[HISS] monoclinic HfO2 [P21/c], Al on Hf's site, net spin 2 μB at charge +1 and 1 μB at charge 0 (remark: the same atoms are lower as another defect; such values missed their lab check): vertical emission energy if radiative (electron capture at charge +1) = 4.22 eV